formula  case  functional  remark  result
pristine Cu(111)  iodoethane adsorbed, 0.88 nm² supercell  r2SCAN+rVV10  -  molecular ΔE_ads (negative for binding) -0.87 eV
Ce-doped monoclinic Hf0.25Zr0.75O2 (P21/c) with 3.12% of cation sites substituted  stress-free, Zr24Hf7CeO64 SQS supercell, one configuration  r2SCAN  not checked against measurements  mean high-frequency relative permittivity 4.85